According to MACE-MPA-0 (machine-learned potential), RuMoCSi [P3m1, trigonal] has an E_f of -0.09 eV atom⁻¹.
According to PET-OMAD-S (machine-learned potential), LaLiGe [P6_3mc, hexagonal] has an E_f of -0.69 eV atom⁻¹.
At the PBEsol level, AlB2-type MoB2 shows an E_f of -0.34 eV atom⁻¹. Experimentally, it has a formation enthalpy of -96.2 kJ/mol, or -0.332 eV/atom (hexagonal, 298 K).
At the LDA level, Sr4TeS3 [Pm-3m, cubic] shows an E_f of -2.11 eV atom⁻¹.